| formula | system | functional | remark | In 3d binding energy relative to the average for indium in the defect-free film [eV] |
|---|---|---|---|---|
| amorphous InGaZnO4 generated with a cooling rate of 3 K/ps | In atom (neighbours O at 2.05, 2.09, 2.12, 2.18 and 2.19 Å; nearest metal In at 3.08 Å; 2.38 Å from the defect) at an O vacancy (charge +2; the missing O was bonded to 2 In, 1 Ga and 1 Zn; nearest metals In at 2.4 Å, In at 2.5 Å, Zn at 2.5 Å, Ga at 2.9 Å and Ga at 3.4 Å) | LAK ΔSCF on r2SCAN geometries | not checked against measurements; a learned potential made the glass; without the cell's charged background, about 0.2 eV higher per unit of positive charge | 0.42 |